Relaxed structures from a DFT study of Re on Mo's site in free-standing monolayer MoS2 (2H) under 2% biaxial tension

They can include metastable forms and reference structures, such as a clean host or a free molecule. Learned potentials proposed many of the starting structures, and made any amorphous part.

A slab (Mo35ReS72, charge -1, net moment 2 μB), relaxed in HSE06:
108
Lattice="19.28 0 0 -9.64 16.697 0 0 0 19" pbc="T T F"
S 0 1.838 7.996
S 3.223 1.859 7.974
S 6.431 1.854 7.977
S 9.639 1.854 7.976
S 12.848 1.854 7.977
S 16.056 1.859 7.975
S -1.609 4.639 7.976
S 1.606 4.64 7.976
S 4.822 4.641 7.977
S 8.034 4.638 7.975
S 11.244 4.638 7.976
S 14.456 4.64 7.977
S -3.215 7.422 7.976
S -0.002 7.421 7.977
S 3.212 7.422 7.975
S 6.426 7.42 7.976
S 9.639 7.418 7.975
S 12.852 7.42 7.976
S -4.82 10.201 7.976
S -1.607 10.203 7.976
S 1.604 10.203 7.975
S 4.817 10.201 7.976
S 8.03 10.199 7.977
S 11.247 10.199 7.977
S -6.426 12.984 7.977
S -3.213 12.984 7.977
S -0.001 12.984 7.976
S 3.21 12.985 7.977
S 6.423 12.983 7.977
S 9.639 12.974 7.974
S -8.047 15.776 7.996
S -4.818 15.767 7.977
S -1.606 15.767 7.976
S 1.603 15.767 7.976
S 4.815 15.767 7.977
S 8.044 15.775 7.996
Mo 3.225 0.008 9.5
Mo 9.639 -0.001 9.5
Mo 16.053 0.007 9.5
Mo 1.62 2.788 9.5
Mo 4.826 2.785 9.5
Mo 8.035 2.783 9.5
Mo 11.243 2.783 9.5
Mo 14.452 2.785 9.5
Mo 17.659 2.786 9.5
Mo -3.216 5.568 9.5
Mo -0.001 5.566 9.5
Mo 3.213 5.569 9.5
Mo 6.428 5.566 9.5
Mo 9.639 5.565 9.5
Mo 12.85 5.566 9.5
Mo -1.609 8.349 9.5
Mo 1.606 8.349 9.5
Mo 4.818 8.347 9.5
Mo 8.032 8.345 9.5
Mo 11.245 8.345 9.5
Mo 14.459 8.347 9.5
Mo -6.426 11.127 9.5
Mo -3.213 11.128 9.5
Mo -0.001 11.13 9.5
Mo 3.211 11.129 9.5
Mo 6.422 11.127 9.5
Mo 9.639 11.123 9.5
Mo -4.82 13.912 9.5
Mo -1.606 13.912 9.5
Mo 1.603 13.912 9.5
Mo 4.817 13.912 9.5
Mo 8.033 13.898 9.5
Mo 11.243 13.899 9.5
Mo -3.211 16.694 9.5
Mo 3.208 16.695 9.5
Re 9.638 16.695 9.5
S 0 1.838 11.003
S 3.222 1.86 11.026
S 6.43 1.855 11.024
S 9.639 1.854 11.025
S 12.848 1.854 11.024
S 16.056 1.859 11.026
S -1.609 4.639 11.023
S 1.606 4.64 11.023
S 4.821 4.641 11.023
S 8.034 4.638 11.025
S 11.244 4.638 11.025
S 14.456 4.64 11.024
S -3.215 7.421 11.025
S -0.001 7.421 11.023
S 3.212 7.422 11.024
S 6.425 7.42 11.024
S 9.639 7.418 11.025
S 12.852 7.42 11.025
S -4.82 10.201 11.025
S -1.607 10.203 11.025
S 1.604 10.203 11.025
S 4.817 10.201 11.025
S 8.03 10.199 11.024
S 11.247 10.199 11.024
S -6.426 12.983 11.024
S -3.213 12.984 11.024
S -0.001 12.984 11.025
S 3.211 12.984 11.024
S 6.423 12.983 11.024
S 9.638 12.975 11.026
S -8.047 15.776 11.004
S -4.818 15.767 11.024
S -1.606 15.767 11.025
S 1.603 15.767 11.025
S 4.815 15.767 11.024
S 8.045 15.775 11.004
